DFT results

With ωB97M-V/C-PCM//B3LYP-D4, we obtain for aqueous-phase silicon–nitrogen bond hydrolysis assisted by H$_{2}$SO$_{4}$ in silicon nitride modeled as the SiF$_{3}$-NHSiH$_{3}$ cluster (3 additional explicit water molecules, 1 M preassociated etchant, associative pathway) (remark: this method missed its lab check; no saddle was found, so a constrained structure stands in for it) a ΔG of TS5 (Si–N cleavage) vs. separated reactants at 25 °C of 13.1 kJ mol⁻¹.